DFT results

According to DFT (r2SCAN), Mn-for-Cu substitution at the metastable Σ5 (310)[001] STGB of θ-CuAl2 (preferred segregation site, areal solute density 1/0.91 nm⁻²) has a r_min(Mn–Cu) measured from the solute of 2.39 Å, a r_min(Mn–Al) measured from the solute of 2.51 Å, a Hirshfeld spin moment of the Mn solute of 2.86 μB and a V_Voronoi of the Mn solute of 13.0 Å³.